| compound | space group | case | method | result | measured |
|---|---|---|---|---|---|
| HfPt₃Se₈ | - | atomically thin sheet, biaxially strained in plane by +1.6% | DFT-PBEsol | energy difference ΔE with respect to the unstrained lattice 4.259 meV per atom; mean normal membrane stress (tension positive) 1.199 N/m | - |
| In₃P₂Sb | P3m1, no. 156 | - | DFT-PBEsol | D_calc 5.171 g/cm³; average nearest-neighbor distance ⟨dNN⟩ 2.605 angstrom; unit-cell parameter a 4.292 angstrom; lattice parameter c 21.26 angstrom; mean distance d_avg of the 4 nearest atoms from the P site 2.586 angstrom | - |
| HgCuAs | P4/nmm, no. 129 | under an applied pressure of 6 GPa | vdW-DF-C09 | average volume per atom 16.9 Å^3/atom | - |
| YAlN₂ | P3m1, no. 156 | keeping the YScN₂ lattice | DFT-PBE | theoretical bandgap 0.66 eV | - |
| platinum diselenide | - | atomically thin sheet, biaxially strained in plane by +2% | DFT-PBE | average nearest-neighbor distance ⟨dNN⟩ 2.545 angstrom; thickness t measured between outermost atomic centres 2.535 angstrom; minimum first-shell coordination distance d_min of Pt 2.545 angstrom; longest Pt bond length in the first coordination shell 2.545 angstrom | - |
| Na₆CSe | P6̄m2, no. 187 | - | DFT (LDA) | average volume per atom 21.1 Å^3/atom | - |
| La2YScO6 | Amm2 | - | B3LYP | theoretical min. direct gap 5.583 eV | - |
| Nb₂W₂Mo | Cm, no. 8 | (001) in-plane biaxial strain of +1.5% | DFT (r2SCAN) | D(E) averaged from about 0.2 eV below to about 0.2 eV above EF 0.498 states/eV per atom; energy difference ΔE with respect to the unstrained lattice 7.711 meV per atom; average in-plane stress (σxx + σyy)/2 (tensile > 0) 5.178 GPa | - |
| Mn₂FeNi₅ | Pmmm, no. 47 | - | MEAM (force field) | lowest optical phonon frequency at Γ (imaginary shown as negative) 127.8 cm^-1 | - |
| AlB₂As₃ | P3̄m1, no. 164 | - | DFT (LDA) | average volume per atom 15.8 Å^3/atom | - |
| rock-salt CsCl | Fm-3m | on the lattice of CsBr | DFT-PBE | theoretical bandgap 4.48 eV | unstrained CsCl (Pm-3m): band gap = 8.2 eV |
| TaNbN2 | P-6m2 | +4.5% uniaxial strain along [11-20], other dimensions held | DFT-PBEsol | average nearest-neighbor distance ⟨dNN⟩ 2.217 angstrom; minimum first-shell coordination distance d_min of Ta 2.212 angstrom; longest Ta bond length in the first coordination shell 2.260 angstrom | - |